According to PBE+U, cubic CsLiCrO4 in F-43m has a Poisson's ratio (Voigt–Reuss–Hill average) of 0.341, a longitudinal sound speed in the polycrystalline material of 4.103 km/s, an aggregate shear-wave velocity V_S of 2.017 km/s and an elastic Debye temperature θ_D of 249.0 K. According to PBE+U, NaCrOF3 in P21 has a magnetic moment of 0.33 μB per atom. At the PET-OMAD-S (machine-learned potential) level, rhombohedral ordered AlP0.5Sb0.5 in R3m (-1.6% biaxial strain in the (11-20) plane) shows an E_strained − E_unstrained of 4.711 meV per atom and an average in-plane normal stress (+ tensile, − compressive) of -1.954 GPa. At the DFT-PBE level, cubic Cr6SiAs in Pm-3 (remark: doubtful) shows a density of states N(E) averaged over approximately E_F ± 0.2 eV of 0.734 states/eV per atom. At the GFN1-xTB (tight binding) level, SnGe4Si in Imm2 (+2% biaxial strain in the (001) plane, other dimensions held) shows an E_strained − E_unstrained of 9.286 meV per atom and an average in-plane normal stress (+ tensile, − compressive) of 2.810 GPa. According to DFT-PBEsol, orthorhombic Pb2Ti2P3F3 in Pmmm (-1.5% biaxial strain in the (001) plane) has an a-axis lattice constant of 3.865 Å, a unit-cell edge length b of 4.877 Å, a lattice constant c of 9.013 Å, a density ρ of 6.451 g cm⁻³, an average nearest-neighbor distance ⟨d_NN⟩ of 2.317 Å and a d_min(Pb–first shell) of 2.863 Å. According to DFT-PBEsol, MoFeNi2 in Pmmm has a volume per atom of 11.7 Å3/atom. According to optB86b-vdW, a nanosheet of GeSe has an ionization energy of 4.58 eV.